rVV10 run on tetragonal TiCoNiAl5 [I4mm] (remark: doubtful: it includes the strain energy of another functional's geometry) finished: enthalpy of mixing ΔH_mix from the I4/mmm end members TiNi2Al5 and TiCo2Al5 = 0.12 meV per atom